Calculated properties

crystal	space group	functional	remark	energy relative to the composition-weighted average of VS₂ and NbS₂ in their P3̄m1 forms [meV/atom]
Nb2VS6	P-31m	DFT (LDA)	doubtful: it includes the strain energy of another functional's geometry	27.97